First-principles data

Compound; Space group; System; Functional; Remark; Surface energy γ [J m⁻²]
LaZn2As2 (11-20) surface; P-3m1, #164; d_slab = 8.5 Å; vdW-DF2; doubtful: it includes the strain energy of another functional's geometry; 0.53
Ru2IrCo4; R3m; (11-20) surface, 6.5 Å film; vdW-DF-C09; doubtful: it includes the strain energy of another functional's geometry; 3.30
CuAl5 (110) surface; Pmmm, #47; d_slab = 4.5 Å; MACE-MPA-0 (machine-learned potential); -; 0.72
GdNbO4 (101) surface; I4_1/a, #88; d_slab = 14.2 Å; PET-OMat-S (machine-learned potential); -; 0.93
TaW4 (100) surface; I4/m, #87; d_slab = 14.2 Å; LDA; doubtful: it includes the strain energy of another functional's geometry; 4.22
ordered InP0.75Sb0.25 (11-20) surface; R3m, #160; d_slab = 4.3 Å; PET-OMat-S (machine-learned potential); -; 0.37
Y5Ru4Ni; P4/mmm; (101) surface, 6.6 Å film; MACE-MPA-0 (machine-learned potential); -; 1.64
MgCuP (11-20) surface; P6_3mc, #186; d_slab = 5.9 Å; LDA; doubtful: it includes the strain energy of another functional's geometry; 1.07
ZrAg4; I4/m; (110) surface, 18.5 Å film; r²SCAN; -; 1.27
Zr2AgZn6 (10-10) surface; P6/mmm, #191; d_slab = 13.1 Å; SevenNet-0 (machine-learned potential); -; 1.20
Pt2Pd7 (10-10) surface; P-62m, #189; d_slab = 6.6 Å; EAM (force field); -; 1.89
CoCuAl2 (110) surface; Fm-3m, #225; d_slab = 8.2 Å; SevenNet-0 (machine-learned potential); -; 1.12
YNiAl3 (001) surface; Pnma, #62; d_slab = 21.1 Å; HSE06; doubtful: it includes the strain energy of another functional's geometry; 1.77
TiCuGeSi (100) surface; P4/nmm, #129; d_slab = 9.0 Å; r2SCAN+rVV10; -; 2.21
V2ZnN (11-20) surface; R-3m, #166; d_slab = 5.7 Å; SG4; doubtful: it includes the strain energy of another functional's geometry; 2.60
MgLa2Pt2Al3 (010) surface; Cm, #8; d_slab = 6.5 Å; GGA-PBEsol; -; 1.34
IrPd5; P-6m2; (11-20) surface, 6.8 Å film; GGA-PBEsol; -; 2.08
NbNi8; I4/mmm; (100) surface, 15.0 Å film; HSE06; doubtful: it includes the strain energy of another functional's geometry; 1.53
UPb2 (100) surface; Cmmm, #65; d_slab = 9.0 Å; GGA-PBEsol; -; 0.69
Ge5S2Se2Te (010) surface; Cm, #8; d_slab = 5.9 Å; rev-vdW-DF2; -; 0.50
PtNiCu6 (010) surface; C2/m, #12; d_slab = 9.1 Å; SOGGA; doubtful: it includes the strain energy of another functional's geometry; 2.09
Y5Au4Al; P4/mmm; (101) surface, 13.9 Å film; r²SCAN; -; 1.38
Ti6PtGe2 (10-10) surface; P-62m, #189; d_slab = 12.4 Å; GAM; doubtful: it includes the strain energy of another functional's geometry; 2.44
Ta2InSe2S2 (100) surface; Imm2, #44; d_slab = 6.8 Å; LDA; doubtful: it includes the strain energy of another functional's geometry; 1.11